First-principles data

* V_Si near the interface of HfO₂-capped SiO₂ on Si(110), 0.8 Å into the Si from interface 1, the upper (110) face of Si against SiO2, at a site bonded to 1 O + 3 Si: hybrid DFT (HSE06) (remark: one site in one model; one charge is only metastable; includes a wider rearrangement of the stack; this method missed its lab check; includes rebonding) vertical charge transition level above the Si VBM (charge +1 → 0) 0.66 eV, Franck-Condon shift in the final state of the +1 → 0 charge transition 0.94 eV, mass-weighted structural difference between the equilibrium geometries in charge states +1 and 0 24.1 amu^½ Å
* Si monovacancy near the interface between SiO₂ and Si(111), 0.7 Å into the Si from interface 2, at a site bonded to 1 O + 3 Si: hybrid DFT (HSE06) (remark: one site in one model; one charge is only metastable; this method missed its lab check; includes rebonding) vertical charge transition level above the Si VBM (charge -2 → -1) 1.01 eV, Franck-Condon shift in the final state of the -2 → -1 charge transition 0.34 eV, mass-weighted structural difference between the equilibrium geometries in charge states -1 and -2 7.3 amu^½ Å
* an N vacancy near the interface of Si2N2O on Si(001), 1.4 Å into the amorphous Si2N2O from interface 1, at a site bonded to 3 Si: hybrid DFT (HSE06) (remark: one site in one model; a metastable level; includes a wider rearrangement of the stack; this method missed its lab check; includes rebonding) vertical charge transition level above the Si VBM (charge -1 → 0) 0.07 eV, Franck-Condon shift in the final state of the -1 → 0 charge transition 0.77 eV, mass-weighted structural difference between the equilibrium geometries in charge states 0 and -1 17.1 amu^½ Å